amorphous InGaZnO4 with one added water molecule (intact or forming two hydroxyl groups), sites beside voids, averaged
functional: r²SCAN
remark: a learned potential made the glass; not checked against measurements, and a related check on crystals missed
energy as two hydroxyls less that as the whole molecule: -0.33 eV